First-principles data

Formula  Space group  Theory  Theoretical band gap [eV]
TlLaTeS  No. 166  HSE06  1.80
Sc₃PtZn₃Si₂  No. 189  r²SCAN  0.00
TiNbCP  No. 186  r²SCAN  0.00
CsHgNpTe₃  No. 63  HSE06  1.29
Na₂SrZrCl₈  No. 10  HSE06  3.93
(N2H5)(H2PO4)  P212121  HSE06  7.47
KRhH₂F₈  No. 2  HSE06  2.14
ordered Hg₀.₈Zn₀.₂Te  No. 160  GW (G₀W₀@HSE06)  0.26
Cs₂Ca(CO₃)₂  No. 166  HSE06  6.24
Au₂Zn₇  No. 164  r²SCAN  0.00
C₁₀H₁₀Cl₂N₂OS  No. 2  HSE06  3.62
CoMn₄O₈  No. 12  HSE06  1.27